crystal, symmetry, system, functional, cleavage energy [J/m2]
monoclinic Hf3Zr2S10, C2/m, "two-dimensional structure, 1L nanosheet", PET-MAD-S 1.6+D3(BJ) (machine-learned potential), 0.34
rhombohedral boron trioxide (B2O3), R-3c, "two-dimensional structure, N = 2 layers", rev-vdW-DF2, 0.28